First-principles data

| Compound | Symmetry | Method | Result |
|---|---|---|---|
| ZnAl7 | Fm-3m, #225 | r2SCAN | mean Bader basin volume (Zn) 17.5 Å³; mean Bader basin volume (Al) 15.5 Å³ |
| Na2CaZnBi2 | Pmc2_1, #26 | r2SCAN+rVV10 | mean Bader basin volume (Na) 11.0 Å³; mean Bader basin volume (Ca) 15.5 Å³; mean Bader basin volume (Zn) 20.9 Å³; mean Bader basin volume (Bi) 53.2 Å³ |
| Fe4Pd5Pt | P4/mmm, #123 | r2SCAN | mean Bader basin volume (Fe) 11.0 Å³; mean Bader basin volume (Pd) 15.8 Å³; mean Bader basin volume (Pt) 16.6 Å³ |
| Ba2CaCu2MoO8 | P4/mmm, #123 | r2SCAN+U | mean Bader basin volume (Ba) 21.9 Å³; mean Bader basin volume (Ca) 11.1 Å³; mean Bader basin volume (Cu) 10.3 Å³; mean Bader basin volume (Mo) 8.4 Å³; mean Bader basin volume (O) 12.5 Å³ |
| Ac2H2TeS | P-3m1, #164 | r2SCAN | mean Bader basin volume (Ac) 24.2 Å³; mean Bader basin volume (H) 9.8 Å³; mean Bader basin volume (Te) 40.4 Å³; mean Bader basin volume (S) 28.9 Å³ |
| Y2MnPt3Si4 | P-4m2, #115 | r2SCAN | mean Bader basin volume (Y) 14.8 Å³; mean Bader basin volume (Mn) 12.8 Å³; mean Bader basin volume (Pt) 25.1 Å³; mean Bader basin volume (Si) 13.3 Å³ |
| Tl2CmP2S7 | C2/m, #12 | r2SCAN+rVV10 | mean Bader basin volume (Tl) 31.6 Å³; mean Bader basin volume (Cm) 19.5 Å³; mean Bader basin volume (P) 9.9 Å³; mean Bader basin volume (S) 28.0 Å³ |
| Ag2Ga5Al4 | C2/m, #12 | r2SCAN | mean Bader basin volume (Ag) 21.7 Å³; mean Bader basin volume (Ga) 19.1 Å³; mean Bader basin volume (Al) 13.5 Å³ |
| Y2Ni3Zn | Fmmm, #69 | r2SCAN | mean Bader basin volume (Y) 15.4 Å³; mean Bader basin volume (Ni) 19.0 Å³; mean Bader basin volume (Zn) 18.4 Å³ |
| Ag4Zn3Ga4 | Pmmm, #47 | r2SCAN | mean Bader basin volume (Ag) 18.0 Å³; mean Bader basin volume (Zn) 14.0 Å³; mean Bader basin volume (Ga) 17.4 Å³ |
| VPt6In | P4/mmm, #123 | r2SCAN | mean Bader basin volume (V) 9.0 Å³; mean Bader basin volume (Pt) 17.0 Å³; mean Bader basin volume (In) 12.9 Å³ |
| NaCaMn3Si5O14(OH) | P-1, #2 | r2SCAN+U | mean Bader basin volume (Na) 7.8 Å³; mean Bader basin volume (Ca) 11.7 Å³; mean Bader basin volume (Mn) 10.2 Å³; mean Bader basin volume (H) 1.1 Å³; mean Bader basin volume (Si) 2.8 Å³; mean Bader basin volume (O) 15.1 Å³ |